formula & system & functional & remark & E$_{vac}$ − E$_{CBM}$ [eV] \\
\hline
MoTe2 & sheet, two layers, parallel, Te over Te & rev-vdW-DF2 & - & 4.0 \\
PbSb$_2$Te$_4$ & two-dimensional crystal, bilayer, parallel stacking, Te over Sb & PBE & - & 4.3 \\
Bi$_2$S$_3$ (bismuth trisulfide) & two-dimensional crystal, untwisted bilayer, S over a subsurface S site of the other layer & r2SCAN+D3(BJ) & - & 5.2 \\
Sb$_2$SeTe$_2$ & two-dimensional crystal, two monolayers stacked with a 180° twist, selenium above deeper-lying tellurium & PBEsol & doubtful & 4.1 \\
SnSe$_2$ (tin(IV) selenide) & two-dimensional crystal, double layer, interlayer rotation 180°, Se–Se eclipsed across the interface & r2SCAN & - & 5.4 \\
WSeTe & two-dimensional crystal, bilayer, 180° twist, Te on top of Se & PW91 & doubtful & 4.4 \\
InGaS$_2$ & two-dimensional crystal & rev-vdW-DF2 & doubtful & 4.8 \\
SnS2 & sheet, two layers, turned 180°, S over Sn & LDA & doubtful & 5.5 \\
PbSe (lead(II) selenide) & two-dimensional crystal, two monolayers stacked with a 180° twist, lead over hollow sites & rev-vdW-DF2 & doubtful & 5.9 \\
GeSb$_2$Se$_4$ & two-dimensional crystal & MS2 & doubtful & 4.7 \\
BiSbSTe2 & sheet, two layers, parallel, Te over Te & HSE06 & doubtful & 5.5 \\
SnSb$_2$Se$_2$Te$_2$ & two-dimensional crystal & PBE+D3(BJ) & doubtful & 4.6 \\